Simulation summary

Crystal	Space group	Functional	Result
Li9Al4	C2/m	r2SCAN	g(EF) 0.21 per eV per atom
C13H14N2O3S	P-1	r2SCAN+rVV10	C11 33.9 GPa; C12 12.8 GPa; C13 10.5 GPa; C22 19.5 GPa; C23 8.1 GPa; C33 22.0 GPa